Computed values

YB₆ (100) in #221 was studied in DFT-r2SCAN, where its specific surface energy equals 2.1 J m-2.
Within DFT-PBEsol, Hf₃Ti₃C₂N₃ (021) in #8 is found to have a specific surface energy of 2.5 J m-2.
Ba₄Sb₂Te (001) in #122 was studied in DFT-r2SCAN (remark: may be polar), where its specific surface energy equals 0.6 J m-2.
Within r²SCAN+rVV10, Ca₂Sc₂O₅ (001) in #62 is found to have a specific surface energy of 1.4 J m-2.
Ac₃Cu₄Si₄ (001) in #139 was studied in DFT-r2SCAN, where its specific surface energy equals 0.4 J m-2.
Within DFT-r2SCAN, La₂Cu₂Pb (010) in #65 is found to have a specific surface energy of 0.9 J m-2.
MgPt₂Sn₃ (110) in #122 was studied in DFT-PBEsol, where its specific surface energy equals 0.9 J m-2.
The (10-12) surface of Sr2Ca3As3 in P63/mcm was studied in r²SCAN+rVV10, where its specific surface energy equals 0.7 J m-2.
KB₃SeO₇ (010) in #14 was studied in DFT-r2SCAN, where its specific surface energy equals 0.2 J m-2.
Within r²SCAN+rVV10, K₂CdO₂ (021) in #60 is found to have a specific surface energy of 0.6 J m-2.
InAlO₃ (011̄5) in #161 was studied in DFT-r2SCAN, where its specific surface energy equals 1.7 J m-2.
Within r²SCAN+rVV10, Tl₂WO₄ (100) in #70 (remark: perhaps lowered by a distortion) is found to have a specific surface energy of 0.3 J m-2.
BAs (213̄0) in #186 was studied in DFT-r2SCAN, where its specific surface energy equals 1.5 J m-2.
Within DFT-r2SCAN, HfGeO₄ (001) in #88 is found to have a specific surface energy of 1.2 J m-2.
Within DFT-r2SCAN, Pa₃O (011) in #71 is found to have a specific surface energy of 1.6 J m-2.
The (100) surface of rock-salt ScN in Fm-3m was studied in DFT-r2SCAN, where its specific surface energy equals 1.4 J m-2.
Within r²SCAN+rVV10, the (001) surface of CsYTe4 in P4/nbm is found to have a specific surface energy of 0.3 J m-2.
Within r²SCAN+D4, the (110) surface of LiC32O4N2H33 in P1 is found to have a specific surface energy of 0.1 J m-2.
La₄Si₂TeS (011̄8) in #166 was studied in r²SCAN+rVV10, where its specific surface energy equals 0.7 J m-2.
LiWO₂ (011) in #2 was studied in DFT-r2SCAN (remark: may be polar), where its specific surface energy equals 1.9 J m-2.
Within DFT-r2SCAN, Pt₁₇Ge₉ (015) in #38 is found to have a specific surface energy of 1.4 J m-2.
Within DFT-r2SCAN, the (331) surface of Sr2Ta2O7 in Fd-3m (remark: may be polar) is found to have a specific surface energy of 1.5 J m-2.
Within DFT-r2SCAN, La₅NSe₄ (111̄) in #12 is found to have a specific surface energy of 0.6 J m-2.
Within DFT-r2SCAN, W₃Ir₂Pt₃ (011) in #38 is found to have a specific surface energy of 2.6 J m-2.
Within r²SCAN+U, NiAl₂GeO₆ (130) in #33 is found to have a specific surface energy of 1.6 J m-2.
MgPdTeO₆ (001) in #30 was studied in DFT-r2SCAN (remark: may be polar), where its specific surface energy equals 1.6 J m-2.
Within r²SCAN+rVV10, Tb₅Ag₂Sb (511) in #69 is found to have a specific surface energy of 1.2 J m-2.
ErPt₂Al₃ (202̄1) in #191 was studied in DFT-r2SCAN, where its specific surface energy equals 1.7 J m-2.
Within r²SCAN+rVV10, (NH₄)₂C₄O₄ (021) in #12 is found to have a specific surface energy of 0.3 J m-2.
Within r²SCAN+rVV10, Cs₁₂Ag₅BiCuV₅Te₂₄ (031̄) in #1 is found to have a specific surface energy of 0.2 J m-2.
C15 YRh₂ (331) was studied in DFT-r2SCAN, where its specific surface energy equals 1.9 J m-2.
The (10-10) surface of La7YGa8O24 in R32 was studied in DFT-r2SCAN, where its specific surface energy equals 1.4 J m-2.